BEEF-vdW on rev-vdW-DF2 geometries run on α-Al2O3 (surface orientation (0001), no adsorbates), ordered monolayer of the carboxylic acid C9H18O2 (R-COOH → RCOO* + H*, R = octyl, H* on a surface anion), areal density 5.11 nm⁻², 1-molecule supercell (remark: not checked against measurements) finished: per-molecule reaction energy ΔEr (from the uncoated surface and gaseous reactant, ΔEr < 0 favorable) = -2.38 eV
r²SCAN+rVV10 run on uncovered (110) face of molybdenum, Cu atom (in C10H14CuO4; bonded to O and C, and to 3 Mo of the surface) of the adsorbed product of the step Cu(acac)2 → Cu(acac)* + acac*, θ = 0.89 nm⁻² (remark: the product may have lower forms) finished: Cu–O bond length = 2.07 angstrom, Cu–C bond length = 2.09 angstrom, shortest Cu(adsorbate)–Mo(surface) bond length = 2.59 angstrom, d_max(Cu–Mo_surf) = 2.70 angstrom, z − z(top heavy atom of the adsorbate-free surface) = 2.0 angstrom
ωB97M-V/SMD//B3LYP-D4 run on the first transition state in the aqueous cleavage of the Si-N bond of SiH(NH2)2-NHSiH3 (a cluster model of hydrogen-rich nitride or polysilazane) by HF, 3 further explicit waters, etchant at 1 mol/L, associative path; at this point: Si-F forms finished: bond order (Wiberg) of the Si–N linkage to the departing fragment = 0.83, IAO atomic charge at the Si centre = 1.52 e, intrinsic atomic orbital (IAO) charge of the departing nitrogen = -1.19 e, forming-bond Si–F Wiberg index = 0.05
r²SCAN+rVV10//rev-vdW-DF2 run on CH3CH2CH2C on the mixed aluminum/scandium-terminated Al3Sc (111) surface (remark: the same calculation in rev-vdW-DF2 missed its lab check) finished: ΔE_form (ref. CH4(g) and H2(g)) = 3.48 eV